Simulation summary

[r2SCAN + SOC] Hf3Pt4Bi2Sb2 (I-42m, tetragonal), p-type carriers (remark: The undoped crystal's own electrons and holes change the coefficient by 10 μV/K or more up to 10¹⁸ per cm³ at 600 K and up to 10¹⁹ at 900 K, and the second set's often at heavier doping and lower temperature too. Those values, of which some even have their sign reversed, hang on the gap, and on giving electrons and holes the same relaxation time. HSE06 gives these bands a gap of 0.71 eV): absolute Seebeck coefficient S(T = 600 K) at doping level N = 1e+18 cm⁻³ = 501 uV/K, absolute Seebeck coefficient S(T = 600 K) at doping level N = 1e+19 cm⁻³ = 420 uV/K, absolute Seebeck coefficient S(T = 600 K) at doping level N = 1e+20 cm⁻³ = 234 uV/K, absolute Seebeck coefficient S(T = 600 K) at doping level N = 1e+21 cm⁻³ = 87 uV/K
[r2SCAN + SOC] CdGeAsP (I212121, orthorhombic), n-type conduction (remark: The undoped crystal's own electrons and holes change the coefficient by 10 μV/K or more up to 10¹⁸ per cm³ at 900 K, and the second set's often at heavier doping and lower temperature too. Those values hang on the gap, and on giving electrons and holes the same relaxation time. r2SCAN usually makes a gap too narrow. HSE06 gives these bands a gap of 1.07 eV): absolute Seebeck coefficient S(T = 600 K) at doping level N = 1e+18 cm⁻³ = -241 uV/K, absolute Seebeck coefficient S(T = 600 K) at doping level N = 1e+19 cm⁻³ = -98 uV/K, absolute Seebeck coefficient S(T = 600 K) at doping level N = 1e+20 cm⁻³ = -103 uV/K
[HSE06 + SOC] Ag2Sc2HfS6 (P-31m, trigonal), n-type conduction: absolute Seebeck coefficient S(T = 600 K) at doping level N = 1e+18 cm⁻³ = -656 uV/K, absolute Seebeck coefficient S(T = 600 K) at doping level N = 1e+19 cm⁻³ = -458 uV/K, absolute Seebeck coefficient S(T = 600 K) at doping level N = 1e+20 cm⁻³ = -264 uV/K, absolute Seebeck coefficient S(T = 600 K) at doping level N = 1e+21 cm⁻³ = -97 uV/K
[r2SCAN + SOC] half-Heusler YPdBi (F-43m, cubic), p-type carriers (remark: The undoped crystal's own electrons and holes change the coefficient by 10 μV/K or more up to 10¹⁹ per cm³ at 300 K, up to 10²⁰ at 600 K and up to 10²⁰ at 900 K, and the second set's often at heavier doping and lower temperature too. Those values, of which some even have their sign reversed, hang on the gap, and on giving electrons and holes the same relaxation time. HSE06 gives these bands a gap of 0.12 eV): absolute Seebeck coefficient S(T = 600 K) at doping level N = 1e+18 cm⁻³ = -6 uV/K, absolute Seebeck coefficient S(T = 600 K) at doping level N = 1e+19 cm⁻³ = 21 uV/K, absolute Seebeck coefficient S(T = 600 K) at doping level N = 1e+20 cm⁻³ = 99 uV/K